Simulation summary

formula, symmetry, system, theory, result
HfSiO4, I41/amd, "P on Si's site next to a vacancy of O, charge -3, C1 symmetry", PBEsol at r2SCAN's lattice, P-O bond distance at the defect site 1.708 Å
beta-Ga2O3, C2/m, "P on O's site, charge +1, at a 3-fold site of O, Cs symmetry", r2SCAN, P-O bond distance at the defect site 1.740 Å; total spin magnetic moment 0 μ_B